## Cs₂H₆IrK(110) slab (space group Fm3̄m), 9.3 Å thick film
LDA results
ionization potential: 3.68 eV

## HgISbTe(010) slab (space group Cm), 10.6 Å thick film
TASK results
ionization potential: 5.02 eV

## Li4SSe (space group P4/mmm), (101) surface, 6.7 Å film
HSE06 results
ionization potential: 5.23 eV

## Mg₂O₄Zr(010) slab (space group C2/m), 8.3 Å thick film
r2SCAN+rVV10 results
ionization potential: 4.54 eV

## CdK₂S₄Sn(001) slab (space group I4̄2m), 10.1 Å thick film
HSE06 results
ionization potential: 6.25 eV

## SbAsO3, neutral As-on-Sb antisite in a sheet, 30-atom cell
LDA results
remark: doubtful
ionization potential: 6.16 eV

## F₃HMgRb₂, (100) thin film, thickness ≈ 10 Å, indexed as {100} in the underlying tetragonal cell, Tl substituted for the outermost Rb
HSEsol results
ionization potential: 5.79 eV

## BInP₂(112̄0) slab (space group R3m), 3.6 Å thick film
PBEsol results
ionization potential: 5.32 eV